Zr₃MoRh₂ in #164, Pd_Rh defect (site 1 of 3), sublattice concentration 1/12
functional: vdW-DF-cx
remark: doubtful: it includes the strain energy of another functional's geometry
ΔE_sub: 0.45 eV

CaZnHf₂N₄ in #63, Lu_Ca defect, sublattice concentration 1/4
functional: HSE06
remark: doubtful: it includes the strain energy of another functional's geometry
ΔE_sub: -0.51 eV

Pt₄GaSi in #123, Cu_Ga defect, sublattice concentration 1/4
functional: PET-OMAD-S (machine-learned potential)
ΔE_sub: 1.85 eV

Ca₂Au₃InGa₄ in #115, Tl_In defect, sublattice concentration 1/4
functional: r2SCAN
ΔE_sub: 0.67 eV

MgTiNi₂Sb₂ in #122, Co_Ni defect, sublattice concentration 1/8
functional: r²SCAN+rVV10
ΔE_sub: 0.68 eV

Si₇C₅Ge₂ in #44, P_Ge defect, sublattice concentration 1/4
functional: LDA
remark: doubtful: it includes the strain energy of another functional's geometry
ΔE_sub: -0.77 eV

Sn₃Si₅C₃Ge₅ in #6, P_Ge defect (site 1 of 5), sublattice concentration 1/10
functional: PET-MAD-S 1.6 (machine-learned potential)
ΔE_sub: -0.38 eV

V₂Ir₃Al in #123, Ge_Al defect, sublattice concentration 1/4
functional: r2SCAN
ΔE_sub: 1.79 eV

TaNbAsP in P1, Si substituting for P (next to 2 Nb and 4 Ta), 1 in 12
functional: PBEsol
ΔE_sub: 1.53 eV

CsRb₂YI₆ in #146, Br_I defect (site 1 of 2), sublattice concentration 1/18
functional: r²SCAN+D3(BJ)-ATM
remark: doubtful: it includes the strain energy of another functional's geometry
ΔE_sub: -0.61 eV

Mg₃Sn₂ZnO₆ in #6, Se_O defect (next to 1 Mg and 3 Sn), sublattice concentration 1/24
functional: HSE06+D3(BJ)
remark: doubtful: it includes the strain energy of another functional's geometry
ΔE_sub: 3.65 eV

Mg₂CdZn₂O₅ in #119, Au_Mg defect, sublattice concentration 1/10
functional: r²SCAN+D3(BJ)
remark: doubtful: it includes the strain energy of another functional's geometry
ΔE_sub: 7.11 eV

Mg₃CrN₄ in #31, O_N defect (site 2 of 3), sublattice concentration 1/16
functional: r2SCAN
ΔE_sub: -3.10 eV

PdNi₂Sn in #123, Ag_Pd defect, sublattice concentration 1/8
functional: r2SCAN
ΔE_sub: 0.98 eV

MgYAu2 in Fm-3m, In substituting for Au, 1 in 16
functional: MACE-MPA-0 (machine-learned potential)
ΔE_sub: 0.84 eV

Sn3Si5 in P-4m2, Ga substituting for Sn (site 2 of 2), 1 in 12
functional: HSE06
remark: doubtful: it includes the strain energy of another functional's geometry
ΔE_sub: 0.21 eV

Ge₄SSe₃ in #6, P_S defect (site 1 of 2), sublattice concentration 1/4
functional: r2SCAN
remark: doubtful: it includes the strain energy of another functional's geometry
ΔE_sub: 1.51 eV

TaRuAu in #107, Ni_Au defect, sublattice concentration 1/9
functional: MACE-MPA-0+D3(BJ) (machine-learned potential)
ΔE_sub: 0.27 eV

GeSi₇ in #12, Sb_Ge defect, sublattice concentration 1/6
functional: LDA
remark: doubtful: it includes the strain energy of another functional's geometry
ΔE_sub: 1.01 eV

GaAl3PAs3 in Pmm2, Hg substituting for Ga, 1 in 4
functional: PBEsol
remark: doubtful
ΔE_sub: 1.57 eV

Cd₃Zn₅Se₄Te₄ in #160, S_Se defect (site 4 of 4), sublattice concentration 1/12
functional: r²SCAN+D3(BJ)
remark: doubtful: it includes the strain energy of another functional's geometry
ΔE_sub: -0.23 eV

beta-molybdenum disilicide, Ti_Si defect, sublattice concentration 1/18
functional: HSE06
remark: doubtful: the cell isn't fully relaxed
ΔE_sub: 0.49 eV

TaPt₂Se₆ in #164, Bi_Ta defect, sublattice concentration 1/4
functional: vdW-DF3-opt1
remark: doubtful: it includes the strain energy of another functional's geometry
ΔE_sub: 1.52 eV

Nb₅Ir₇ in #25, Fe_Ir defect (site 5 of 5), sublattice concentration 1/14
functional: r2SCAN
ΔE_sub: 1.05 eV